DFT results

With LAK on r²SCAN geometries, we obtain for an In atom (bonded to 5 O; to 4 O without the defect; 2.88 Å from the defect) at interstitial H (charge -1; as a hydroxyl; nearest metals Ga at 2.6 Å, In at 2.7 Å, In at 2.7 Å, In at 2.9 Å and Zn at 3.0 Å) in InGaZnO4 (amorphous, low density, 5.24 g/cm³) (remark: such values missed their lab check, which had only other elements; a learned potential made the glass; metals trap two of the electrons, and in HSE06 such forms are almost never as stable as charge +1; includes a lasting rearrangement of the glass; the sign means little, as η is near 1) a quadrupole coupling C_Q of ¹¹⁵In of 243 MHz.